Calculated properties

At the DFT-HSE06 level, a substitutional rhodium impurity at the zinc site in wurtzite zinc(II) oxide (charge 0, spin 3/2, about C3v symmetry, nucleus: Zn with 4 O at 1.96 to 1.98 Å, 3.27 Å from the atom with the most spin, mean of 6 alike) (remark: the isotropic part lacks core polarization) shows a principal ⁶⁷Zn hyperfine value (smallest in size) of -0.58 MHz, a principal ⁶⁷Zn hyperfine value (middle in size) of -0.72 MHz and a principal ⁶⁷Zn hyperfine value (largest in size) of -1.21 MHz.